DFT results

crystal & space group & method & result \\
\hline
BaPdCuSn2 & #129 & DFT-r2SCAN & density of states at the Fermi energy 0.49 per eV per atom \\
ThSbSe & #129 & r2SCAN+rVV10 & principal component of the electric field gradient at the thorium site -9.73 ×10²¹ V/m²; electric field gradient asymmetry η at the thorium nucleus 0.00; Th quadrupolar coupling magnitude 731 MHz; max. NQR freq. (Th) 219 MHz; principal component of the electric field gradient at the antimony site -26.9 ×10²¹ V/m²; electric field gradient asymmetry η at the antimony nucleus 0.00 \\